DFT-LDA run on TaMo5 (Cmmm) finished: density of states within about 0.2 eV of the Fermi level = 0.516 states/eV per atom
DFT-LDA run on Zn₄N₂BrI (R3̄m, no. 166) finished: density of states within about 0.2 eV of the Fermi level = 0.112 states/eV per atom
HSE06 hybrid DFT run on Al₂PtCa (R3m, no. 160) finished: density of states within about 0.2 eV of the Fermi level = 0.347 states/eV per atom, mean Fermi velocity = 8.095 10⁵ m/s
r2SCAN+rVV10 run on Ge₃C (P3m1, no. 156), -0.8% (101̄0) biaxial strain finished: density of states within about 0.2 eV of the Fermi level = 0.147 states/eV per atom, energy relative to the unstrained cell = 1.661 meV/atom, mean in-plane stress, positive in tension = -1.931 GPa